O_i near the amorphous SiO$_{2}$/amorphous InGaZnO$_{4}$ interface, model 2, 0.4 Å from interface 2 in a-SiO$_{2}$, bonded to 2 O for q = +2 and to 1 Si + 2 Zn for q = -2 | TASK (remark: one site in one model; the same calculation in HSE06 missed its lab check) | Fermi level above the amorphous InGaZnO$_{4}$ VBM at which charge states +2 and +1 have equal formation energy 0.00 eV | Fermi level above the amorphous InGaZnO$_{4}$ VBM at which charge states +1 and 0 have equal formation energy 0.26 eV
C substituting for O, with F added, near the a-HfO$_{2}$/a-InGaZnO$_{4}$ interface, at a depth of 0.9 Å in amorphous InGaZnO$_{4}$ from interface 1 | HSE06 (remark: one site in one model; one charge is only metastable; includes a wider rearrangement of the stack; this method missed its lab check) | Fermi level above the amorphous InGaZnO$_{4}$ VBM at which charge states +1 and 0 have equal formation energy 4.81 eV | Fermi level above the amorphous InGaZnO$_{4}$ VBM at which charge states +1 and -1 have equal formation energy 4.09 eV
V_O with 2 N substituting for 2 adjacent O, near the amorphous Al$_{2}$O$_{3}$/amorphous InGaZnO$_{4}$ interface, at a depth of 5.1 Å in amorphous Al$_{2}$O$_{3}$ from interface 1 | r2SCAN (remark: one site in one model; the glass itself may hold the carrier; the defect moves or rebonds away from this site; an unsure charge correction; the same calculation in HSE06 missed its lab check) | Fermi level above the amorphous InGaZnO$_{4}$ VBM at which charge states +6 and +5 have equal formation energy 0.26 eV